Simulation summary

Within DFT-PBEsol, Srᵢ (q = 0) in Hf1 Ir1 O6 Sr2 (C2/m, monoclinic) (30-atom supercell) is found to have an electronic density of states near the Fermi level (within about 0.4 eV) of 0.330 states/eV per atom, a spin polarization around the Fermi energy of -5.33 %, a net spin magnetisation per cell of 0.371 μ_B and a largest atomic spin magnetic moment of 0.093 μ_B.
Within DFT-PBEsol, In substituting for Ni in ZrNi2Si2 (I4/mmm) (1 in 10) is found to have an electronic density of states near the Fermi level (within about 0.4 eV) of 0.483 states/eV per atom.
Within PBEsol+U, Ca3 Mg1 Sr1 (Pm3̄m, cubic) is found to have an electronic density of states near the Fermi level (within about 0.4 eV) of 1.115 states/eV per atom.
Within DFT-r2SCAN, Sc(Zr) in ZrMo₂ Laves phase (1-in-8 replacement) is found to have an electronic density of states near the Fermi level (within about 0.4 eV) of 0.619 states/eV per atom.
Hg substituting for Al in Ru2FeAl (P4/mmm) (1 in 8) was studied in WC, where its electronic density of states near the Fermi level (within about 0.4 eV) equals 0.778 states/eV per atom, its spin polarization around the Fermi energy equals -1.09 %, its net spin magnetisation per cell equals 22.89 μ_B and its largest atomic spin magnetic moment equals 2.535 μ_B.
Mg(Ag) (q = 0) in Ag1 Mg4 Pd2 Rh1 (R3̄m, rhombohedral) (32-atom supercell) was studied in OFR2, where its electronic density of states near the Fermi level (within about 0.4 eV) equals 0.406 states/eV per atom.
Ag(Pt) in Hf2 Mo1 Pt1 (Fm3̄m, cubic) (1-in-8 replacement) was studied in LAK, where its electronic density of states near the Fermi level (within about 0.4 eV) equals 0.395 states/eV per atom.
A neutral H interstitial in BaNi4Ga6 (P-6m2) (33-atom cell) was studied in r2SCAN+rVV10, where its electronic density of states near the Fermi level (within about 0.4 eV) equals 0.374 states/eV per atom.